{"compound": "MoZrHf₂C₄", "space_group": "Pmmm", "method": "PET-OMat-S (machine-learned potential)", "shear modulus (Hill average) [GPa]": 173.3, "Young's modulus (Hill average) [GPa]": 422.1, "Poisson's ratio (Hill average)": 0.218, "longitudinal speed of sound in a polycrystal [km/s]": 6.853, "transverse speed of sound in a polycrystal [km/s]": 4.116, "elastic Debye temperature [K]": 591.8}
{"compound": "SnTe", "space_group": "R3m", "experiment": "SnTe (cubic, Fm-3m): linear thermal expansion coefficient 21 10⁻⁶/K (270 K)", "method": "PBEsol", "remark": "doubtful: the cell may not be fully relaxed", "lowest optical phonon at the zone centre (negative if imaginary) [cm⁻¹]": 33.22, "mean linear thermal expansion coefficient at 300 K [10⁻⁶/K]": 17.74, "mean Grüneisen parameter at 300 K": 1.824}
{"compound": "beta-cristobalite SiO₂", "space_group": "I-42d", "experiment": "SiO2 (quartz, P3121): band gap 9.0 eV (approximate)", "method": "DD-PBE0", "computed band gap [eV]": 10.5}
{"compound": "ZnSbI", "space_group": "Cmcm", "method": "r2SCAN+D3(BJ)", "hole mass (harmonic mean over directions) [m_e]": 0.263}
{"compound": "AlPtCuMg", "space_group": "F-43m", "method": "OFR2", "formation energy [eV per atom]": -0.6}
{"compound": "CaOF", "space_group": "C2/m", "method": "SevenNet-0 (machine-learned potential)", "bulk modulus [GPa]": 68}
{"compound": "Hf₂BiNaO₆", "space_group": "R3", "method": "LDA", "hole mass (harmonic mean over directions) [m_e]": 2.627}
{"compound": "PdZrSi", "space_group": "F-43m", "method": "PET-OMAD-S (machine-learned potential)", "volume [Å³ per atom]": 18}